DFT results

When Sc$_3$PTe$_3$ (No. 11) is calculated with r2SCAN+rVV10, the shear modulus is 34 GPa and the Young's modulus (Y) is 83 GPa.
We ran r2SCANh on strontium magnesium palladium phosphide (Sr$_7$Mg$_{16}$PdP$_{16}$) (No. 8) (no spin) and found that its enthalpy of formation is -1.05 eV atom⁻¹.